rev-vdW-DF2 run on adsorbed RhHCl2 on Al/Rh-terminated RhAl(110) finished: smallest bond length between Rh of the adsorbate and Al of the surface = 2.27 angstrom, shortest Rh(adsorbate)–Rh(surface) bond length = 2.86 angstrom, smallest bond length between Cl of the adsorbate and Rh of the surface = 2.52 angstrom, smallest bond length between H of the adsorbate and Rh of the surface = 1.86 angstrom, longest rhodium-chlorine bond length in the adsorbate = 2.54 angstrom, Rh-H bond length of the adsorbed species = 1.68 angstrom